Calculated properties

At the ωB97M-V//ωB97X-D3(BJ) level, gaseous Co2(CO)8 (name: dicobalt octacarbonyl) (remark: spin-contaminated) shows a Co 3d character of the added electron's orbital after structural rearrangement of the anion of 62 %, a C 2s character of the added electron's orbital after structural rearrangement of the anion of 17 %, a C 2p character of the added electron's orbital after structural rearrangement of the anion of 12 %, an O 2p character of the added electron's orbital after structural rearrangement of the anion of 6 % and an RMS radius of the excess-electron orbital in the rearranged anion of 1.7 Å.